Computed values

c-elemental silicon, Zn-H pair (Zn_Si–Hᵢ), charge 0, spin 1/2, about C1 symmetry, nucleus: Si with 3 Si at 2.32 to 2.36 Å and 1 Zn at 2.37 Å, 4.0 Å from the atom with the most spin by PBEsol on HSE06 geometries (remark: probably depends on the cell's size; the isotropic part lacks core polarization) -> isotropic ²⁹Si hyperfine parameter A_iso -22.3 MHz, A_dip(²⁹Si) (A∥ = A_iso + 2A_dip) -11.0 MHz